DFT results

KInCl3 (#147) by r2SCAN+SOC -> VB spin splitting 0.00 meV, VB spin-splitting coefficient α 0.00 eV Å, conduction-band spin splitting 0.00 meV, spin-splitting coefficient α for conduction electrons 0.00 eV Å
GdRu2Ge2 (#139) by r2SCAN -> ε″ (interband, 0.5 eV) 27, ε″ (interband, 0.75 eV) 25, ε″ (interband, 1 eV) 18, ε″ (interband, 1.25 eV) 12, ε″ (interband, 1.5 eV) 12, ε″ (interband, 2 eV) 16
Ba2ZnN2 (#139) by r2SCAN+SOC -> VB spin splitting 0.00 meV, VB spin-splitting coefficient α 0.00 eV Å, conduction-band spin splitting 0.00 meV, spin-splitting coefficient α for conduction electrons 0.00 eV Å
Cs2Cd3Br8 (C2/m) by HSE06 -> computed energy band gap 4.14 eV
Sr3Pt2P4 (#12) by r2SCAN (remark: metallic, and in good metals electrons carry most of the heat) -> bulk/shear modulus ratio 1.72, longitudinal acoustic velocity 4.72 km/s, transverse sound velocity 2.70 km/s, mean acoustic wave velocity 3.00 km/s, θD 321 K, minimum lattice thermal conductivity 0.73 W m⁻¹ K⁻¹
Ca3Ni4P4 (#71) by r2SCAN -> colour parameter L* 72, color coordinate a* -1, colour coordinate b* 8, chroma (C*ab) 8
MoRh4Pt4 (#1) by r2SCAN -> mean Bader charge on molybdenum atoms 1.21 e, mean Bader charge on rhodium atoms 0.04 e, mean Bader charge on platinum atoms -0.34 e
Ca2Mn2As2N (#139) by r2SCAN -> Drude plasma frequency 1.94 eV, rms Fermi velocity ⟨v_F²⟩^(1/2) 3.40 ×10⁵ m/s, ρ0λ product 46.9 ×10⁻¹⁶ Ω m², min. plasma freq. 1.65 eV, largest principal plasma frequency 2.07 eV, ρ0λ along the best axis 41.3 ×10⁻¹⁶ Ω m²
RbBa2VF8 (#10) by r2SCAN+U -> minimum vanadium–fluorine bond distance d_min 1.93 angstrom, minimum barium–fluorine bond distance d_min 2.55 angstrom, minimum rubidium–fluorine bond distance d_min 2.71 angstrom
Ru5PtGa6 (Immm) by r2SCAN -> minimum ruthenium–gallium bond distance d_min 2.56 angstrom, minimum platinum–gallium bond distance d_min 2.65 angstrom
Sr2PtCu3Ga4 (#115) by r2SCAN -> modulus of elasticity in shear 27.9 GPa, Young modulus 74.3 GPa, Poisson ratio (ν) 0.33, theoretical density 7.35 g/cm^3, modulus of hydrostatic compression 73.3 GPa, Ranganathan–Ostoja-Starzewski anisotropy index 1.1
KAc2NbO6 (#12) by r2SCAN -> E_f -3.27 eV per atom